r2SCAN+U+rVV10 predicts that BiCoGeO5 [P212121, No. 19] has a magnetic moment of 0.00 μ_B/atom. r2SCAN+U predicts that Ruddlesden-Popper Ca2MnO4 [I41/acd, No. 142] has a ρ of 4.10 g/cm³ and a decomposition energy (negative if stable) of -14 meV per atom. In the lab, Ca2MnO4 (K2NiF4 type, I4/mmm) shows a density of 4.067 g/cm³ (powder, 298 K, from measured lattice constants, X-ray density). an optimally tuned hybrid (PBE-based) gives NbSbO4 [Pna21] a tuned fraction of short-range exact exchange of 21.2 % and a quadratic spread of the Wannier function used to tune the functional of 1.15 Å². r2SCAN+rVV10 predicts that O7Ru2Ti [P21/c, No. 14] has a formation energy of -1.71 eV per atom. r2SCAN gives O4PdS [C2/c, No. 15] a magnetic moment of 0.00 μ_B/atom. r2SCAN+rVV10 predicts that AlBi2Nd [P6/mmm, No. 191] has an average volume per atom of 28.7 Å^3/atom. r2SCAN predicts that BeMg2O3 [Cmc21, No. 36] has a magnetic moment of 0.00 μ_B/atom. a learned potential, on a structure that the potential relaxed and DFT didn't predicts that Si6Sm4Tc7 [Im-3m, No. 229] has a mean atomic volume of the structure optimised with a machine-learned potential and not with DFT of 17.00 Å^3/atom, an energy of formation ΔEf from a machine-learned interatomic potential at the geometry optimized with that potential rather than DFT of -0.383 eV per atom and a machine-learned force field energy above the hull of competing phases (MLFF-optimised geometry, not optimised by DFT) of 223 meV per atom. r2SCAN+rVV10 gives MgHfPt2Sb2 [Pmn21] a ρ of 11.62 g/cm³, a decomposition energy (negative if stable) of 360 meV per atom, an E_coh per atom of 4.97 eV per atom and a total DOS at the Fermi energy of 0.08 per eV per atom. r2SCAN gives Hf2B [C2/m] an average volume per atom of 16.5 Å^3/atom. r2SCAN+U gives F7FeNi2 [P-1, No. 2] a formation energy of -2.41 eV per atom. r2SCAN predicts that a (001) slab of Mg3Na2Pb2 [C2/m, No. 12] has a surface energy per unit area of 0.20 J/m^2. r2SCAN+rVV10 gives La2CoTiS5 [P21/c] a ρ of 4.96 g/cm³, a decomposition energy (negative if stable) of 44 meV per atom and an E_coh per atom of 5.65 eV per atom. r2SCAN gives AuIrO2 [R-3m, No. 166] an average volume per atom of 13.2 Å^3/atom. r2SCAN+U predicts that AlCu5FeO13Rh5 [P3m1, No. 156] has a stabilisation energy of the lowest-energy order found (collinear or non-collinear) with respect to the candidate's own magnetic order of 0.0 meV per magnetic atom, an energy lowering due to spin noncollinearity with the structure frozen of 0.0 meV per magnetic atom, a noncollinear stabilization energy relative to the most stable collinear configuration of 0.0 meV per magnetic atom and an energy of the FM state above the lowest magnetic order (collinear or noncollinear) of 2 meV per magnetic atom. HSE06 gives O4ReSi [C2/m, No. 12] a theoretical smallest valence-to-conduction band separation at the same k-point of 2.03 eV and a ρ of 8.30 g/cm³. r2SCAN+rVV10 predicts that HfMoO5 [P-1] has a formation energy of -2.81 eV per atom. r2SCAN gives FO3SrV [P-62c, No. 190] a formation energy of -3.17 eV per atom. r2SCAN+rVV10 gives a (10-10) slab of AlF6O6P3 [R-3c, No. 167] a surface energy per unit area of 0.05 J/m^2. r2SCAN gives O32Ru15 [Fmmm, No. 69] an average volume per atom of 10.7 Å^3/atom. r2SCAN predicts that IrMg3O5 [C2/m, No. 12] has a ρ of 6.11 g/cm³, a decomposition energy (negative if stable) of 107 meV per atom and an E_coh per atom of 5.13 eV per atom. r2SCAN predicts that a (010) slab of Ca2La7N9Ni3 [C2/m, No. 12] has a surface energy per unit area of 0.69 J/m^2. r2SCAN gives RuSi3W2 [P1, No. 1] a formation energy of -0.30 eV per atom. r2SCAN+rVV10 predicts that ZnPtS2 [P2/m] (no spin) has an average volume per atom of 19.1 Å^3/atom.